Simulation summary

Mo3Si4 [#139], (110) surface / r2SCAN / E_vac − EF: 4.46 eV
Co3Pt [Pm-3m], (111) surface / r2SCAN / E_vac − EF: 5.01 eV
Au2RhIn [P4/mmm], (112) surface / r2SCAN / E_vac − EF: 4.87 eV
Y3Si [#62], (210) surface / r2SCAN / E_vac − EF: 3.04 eV
Zr5Pb3 [P63/mcm], (0001) surface / r2SCAN / E_vac − EF: 3.32 eV
ZnTiHfN [#63], (150) surface / r2SCAN / E_vac − EF: 3.51 eV
Co4Fe5Ge [#12], (20-1) surface / r2SCAN / E_vac − EF: 4.35 eV
CoNi [R-3m], (01-12) surface / r2SCAN / E_vac − EF: 4.97 eV